{"formula": "CH3 adsorbed on the Ru(0001) surface with 1.3 preadsorbed EtCp ligands per nm²", "case": "simulation cell of 1.59 nm² in the surface plane", "xc": "r2SCAN+rVV10//rev-vdW-DF2", "remark": "the same calculation in rev-vdW-DF2 missed its lab check on clean surfaces; the clean surface's cell may differ in width", "ΔΔE_ads vs. clean surface (positive = weaker binding) [eV]": 0.18}
{"formula": "MoO2Cl2(ads) on Si-terminated t-MoSi2(112) (Cl precoverage = 4.8 nm⁻²)", "case": "simulation cell of 1.24 nm² in the surface plane", "xc": "rev-vdW-DF2", "remark": "this method missed its lab check on clean surfaces; the surface itself rearranges; the layer rearranges into a higher form than its reference, and a lower one may exist; an adsorbed state may be short-lived", "ΔΔE_ads vs. clean surface (positive = weaker binding) [eV]": 1.58}
{"formula": "OH_ad on the molybdenum (110) facet already bearing Cp ligands at a surface density of 2.3 nm⁻²", "case": "simulation cell of 1.75 nm² in the surface plane", "xc": "rev-vdW-DF2", "remark": "this method missed its lab check on clean surfaces; the clean surface's cell may differ in width", "ΔΔE_ads vs. clean surface (positive = weaker binding) [eV]": 0.14}
{"formula": "Ru(dmbd)(CO)3 adsorbed on Al-terminated RuAl(100) precovered with 4.3 C2H5 per nm²", "case": "1.61 nm² cell, dmbd: 2,3-dimethylbutadiene", "xc": "optB88-vdW//rev-vdW-DF2", "remark": "the same calculation in rev-vdW-DF2 missed its lab check on clean surfaces; it binds differently on the clean surface", "ΔΔE_ads vs. clean surface (positive = weaker binding) [eV]": 0.63}
{"formula": "Ni(tmeda)Cl2 adsorbed on Ni/Si-terminated NiSi(111) precovered with 2.6 H per nm²", "case": "1.54 nm² cell, tmeda: tetramethylethylenediamine", "xc": "optB88-vdW//rev-vdW-DF2", "remark": "the same calculation in rev-vdW-DF2 missed its lab check on clean surfaces; an adsorbed state may be short-lived; it may split as it lands; it binds differently on the clean surface", "ΔΔE_ads vs. clean surface (positive = weaker binding) [eV]": 0.38}
{"formula": "NH2 on Rh(111) in the presence of preadsorbed acac (1.9 ligands/nm²)", "case": "1.57 nm² cell, acac: acetylacetonate", "xc": "optB88-vdW//rev-vdW-DF2", "remark": "the same calculation in rev-vdW-DF2 missed its lab check on clean surfaces; the clean surface's cell may differ in width", "ΔΔE_ads vs. clean surface (positive = weaker binding) [eV]": -0.07}
{"formula": "atomic H on B-precovered Ir(111) (23.6 B/nm²)", "case": "simulation cell of 1.61 nm² in the surface plane", "xc": "r2SCAN+rVV10//rev-vdW-DF2", "remark": "the same calculation in rev-vdW-DF2 missed its lab check on clean surfaces; the search may have missed a lower arrangement of the layer; the clean surface's cell may differ in width", "ΔΔE_ads vs. clean surface (positive = weaker binding) [eV]": -0.27}
{"formula": "Al(CH3CH(CH2)CH3)3 adsorbed on Al/Ni-terminated NiAl(110) precovered with 7.3 CO per nm²", "case": "1.64 nm² cell", "xc": "optB88-vdW//rev-vdW-DF2", "remark": "the same calculation in rev-vdW-DF2 missed its lab check on clean surfaces; it may split as it lands; an adsorbed state may be short-lived; it binds differently on the clean surface", "ΔΔE_ads vs. clean surface (positive = weaker binding) [eV]": 0.34}
{"formula": "Al(C2H5)3 adsorbed on Al-terminated θ-CuAl2(001) precovered with 2.2 acac per nm²", "case": "1.83 nm² cell, acac: acetylacetonate", "xc": "RPBE//rev-vdW-DF2", "remark": "the same calculation in rev-vdW-DF2 missed its lab check on clean surfaces; the surface itself rearranges; the layer rearranges into a higher form than its reference, and a lower one may exist; the layer has a lower arrangement that the search missed; the clean surface's cell may differ in width; it binds differently on the clean surface", "ΔΔE_ads vs. clean surface (positive = weaker binding) [eV]": 1.16}
{"formula": "SiH3CH3 adsorbed on Si-terminated IrSi(011) (axes b < a < c) precovered with 3.2 (Cp) per nm²", "case": "simulation cell of 1.57 nm² in the surface plane", "xc": "rev-vdW-DF2", "remark": "this method missed its lab check on clean surfaces; it may split as it lands; the clean surface's cell may differ in width", "ΔΔE_ads vs. clean surface (positive = weaker binding) [eV]": 0.08}